DFT results

[r2SCAN] α-cesium chloride, neutral native Cl interstitial (Cl_i), 32-atom simulation cell, Cl-rich chemical potentials (remark: doubtful: it includes the strain energy of another functional's geometry): energy of formation = 1.6 eV
[LDA] Ca4 O1 P1 Sb1(100) slab in I4mm, tetragonal, film thickness 9.1 Å: γ_surf = 1.0 J m-2